Calculated properties

DD-RSH-CAM with spin-orbit coupling predicts that SrThAsP in #160 has a computed band gap of 0.57 eV.

r2SCAN gives YTiRuO<sub>6</sub> in #12 an E<sub>form</sub> of -2.65 eV/atom.

r²SCAN+U predicts that NaLaTaVO6 in Pc has a B<sub>0</sub> of 170 GPa.

Meep, on r²SCAN with the gap of G0W0 from r²SCAN gives Al2Ti2TaNbO12 in Cm (gap: G0W0, wavelength: 193, period: 100, width: 30, height: 150) a wire-grid polarizer extinction ratio at 193 nm of 38.0 dB and a pass-axis transmittance of the wire grid at 193 nm of 25 %.

r²SCAN+rVV10 predicts that BaAu<sub>2</sub>SiTe<sub>4</sub> in #23 has a B<sub>0</sub> of 28 GPa.

r2SCAN gives the (111) Al<sub>2</sub>CO surface in #122 (remark: may be polar) a surface energy σ of 2.34 J m⁻².

r²SCAN+rVV10 gives Cs<sub>2</sub>TlAs<sub>3</sub>P<sub>4</sub> in #9 an E<sub>form</sub> of -0.35 eV/atom.

r2SCAN gives Mg<sub>2</sub>Au in #129 a net magnetization of 0.00 μB per atom.